{"compound": "MgMnRh2", "space_group": "P4/mmm", "method": "r²SCAN", "E_form [eV/atom]": -0.47}
{"compound": "CaMn2F6", "space_group": "I4/mmm", "method": "r2SCAN+U", "E_form [eV/atom]": -3.36}
{"compound": "Ni6Sb7Sc7", "space_group": "R3", "method": "GGA-PBE", "E_form [eV/atom]": -0.89}
{"compound": "K2Mn2O17V9", "space_group": "P1", "method": "r2SCANh", "E_form [eV/atom]": -2.64}